Simulation summary

methylated amorphous SiO$_2$ with 2.8 Si-CH$_3$/nm² and 1.4 OH/nm² (model of SiOCH), reaction OH* + Hacac → acac* + H2O (Hacac = acetylacetone (enol)), lateral cell area 1.45 nm², under 10 Pa of gas / transition-state theory on ωB97M-V//r2SCAN+rVV10 (remark: r2SCAN+rVV10 missed its lab check on sticking probabilities; a higher saddle may lie on the way; a lower path may exist; one patch of a glass that a learned potential made; the slab may have a lower form) / Arrhenius E$_a$ of the reaction from the adsorbed state at 250 °C 1.28 eV / log10 of the rate constant from the adsorbed state in s⁻¹ at 250 °C -0.2 / log k$_b$ (base 10, backward reaction, s⁻¹) at 250 °C 7.9 / log10 γ (γ = reaction probability per collision) at 250 °C -10.5